Simulation summary

C [Fd-3m], Mg on C's site next to a vacancy of C, charge +1, spin 3/2, about C2h symmetry by r2SCAN on HSE06 geometries (remark: such values missed their lab check; a state with opposed spins is lower; the ground state is unsure; not corrected for spin contamination; values under 150 MHz may be the supercell's) => spin-spin dipolar zero-field splitting parameter D -766 MHz, unsigned ZFS E value (electron spin dipolar term only) 74 MHz